Q: What does PBEsol give for KHgS (C2/m) (remark: without LO-TO splitting)?
A: The highest Γ-point phonon frequency is 218 cm-1.

Q: What does PET-OMat-S (machine-learned potential) give for trigonal Pd₂Au₃CuSn₆ (P3̄m1) (remark: without LO-TO splitting)?
A: The highest Γ-point phonon frequency is 193 cm-1.

Task: estimate the MACE-MPA-0 (machine-learned potential) result for PbSn4Se5 (C2/m) (remark: without LO-TO splitting).
Answer: highest Γ-point phonon frequency 135 cm-1

Q: What does PET-OMAD-S (machine-learned potential) give for Ag2CuInS4 (I-4) (remark: without LO-TO splitting)?
A: The highest Γ-point phonon frequency is 308 cm-1.

Q: What does PBEsol give for Zr2N2O (I4/mmm) (remark: without LO-TO splitting)?
A: The highest Γ-point phonon frequency is 750 cm-1.

Q: What does PET-OMAD-S (machine-learned potential) give for cubic Ti₃Ir (Fm3̄m) (remark: without LO-TO splitting)?
A: The highest Γ-point phonon frequency is 234 cm-1.

Task: estimate the PET-OMat-S (machine-learned potential) result for monoclinic Sc₆Te₃SeS₂ (C2/m) (remark: without LO-TO splitting).
Answer: highest Γ-point phonon frequency 331 cm-1

Q: What does LDA give for trigonal Ca₂PbI₆ (P3̄1m) (remark: without LO-TO splitting)?
A: The highest Γ-point phonon frequency is 206 cm-1.

Task: estimate the PET-OMat-S+D3(BJ) (machine-learned potential) result for trigonal InGeTe₃ (P3̄1m) (remark: without LO-TO splitting).
Answer: highest Γ-point phonon frequency 281 cm-1

Q: What does PBEsol give for hexagonal Y₂CuAl₃ (P6₃/mmc) (remark: without LO-TO splitting)?
A: The highest Γ-point phonon frequency is 373 cm-1.

Task: estimate the PBEsol result for InGa2N2As (P3m1) (remark: without LO-TO splitting).
Answer: highest Γ-point phonon frequency 622 cm-1

Q: What does PBEsol give for Nb2WSi2 (P4/mbm) (remark: without LO-TO splitting)?
A: The highest Γ-point phonon frequency is 475 cm-1.

Q: What does PBEsol give for monoclinic Rh₂CoSe₆ (C2/m) (remark: without LO-TO splitting)?
A: The highest Γ-point phonon frequency is 287 cm-1.

Q: What does PBEsol give for tetragonal Sr₄ZnIn (P4/mmm) (remark: without LO-TO splitting)?
A: The highest Γ-point phonon frequency is 112 cm-1.

Task: estimate the PBEsol result for hexagonal Y₂Fe₃Al (P6₃/mmc) (remark: without LO-TO splitting).
Answer: highest Γ-point phonon frequency 304 cm-1

Task: estimate the PBEsol result for trigonal LaAlWO₆ (P312) (remark: without LO-TO splitting).
Answer: highest Γ-point phonon frequency 804 cm-1

Task: estimate the PBEsol result for orthorhombic LaPdGa₂Si (Imm2) (remark: without LO-TO splitting).
Answer: highest Γ-point phonon frequency 336 cm-1

Task: estimate the PET-OMAD-S (machine-learned potential) result for orthorhombic CaYRhGa (Amm2) (remark: without LO-TO splitting).
Answer: highest Γ-point phonon frequency 215 cm-1

Q: What does LDA give for rhombohedral ordered Mg₀.₄Zn₀.₆S₀.₂Te₀.₈ (R3m) (remark: without LO-TO splitting)?
A: The highest Γ-point phonon frequency is 368 cm-1.

Task: estimate the PBEsol result for rhombohedral ordered Mg₀.₂₅Hg₀.₅Zn₀.₂₅S (R3m) (remark: without LO-TO splitting).
Answer: highest Γ-point phonon frequency 363 cm-1

Q: What does PET-MAD-S 1.6 (machine-learned potential) give for monoclinic CsSnSb (C2/m) (remark: without LO-TO splitting)?
A: The highest Γ-point phonon frequency is 155 cm-1.

Q: What does PBEsol give for tetragonal ordered ZnSe₀.₅Te₀.₅ (I4̄2d) (remark: without LO-TO splitting)?
A: The highest Γ-point phonon frequency is 213 cm-1.

Q: What does EAM (force field) give for rhombohedral Co₂AgAl₄ (R3̄m) (remark: doubtful: it relaxed to a cell whose proportions differ from the given one's by over 8%; without LO-TO splitting)?
A: The highest Γ-point phonon frequency is 306 cm-1.

Q: What does PBEsol give for Mg2BiN (R-3m) (remark: without LO-TO splitting)?
A: The highest Γ-point phonon frequency is 456 cm-1.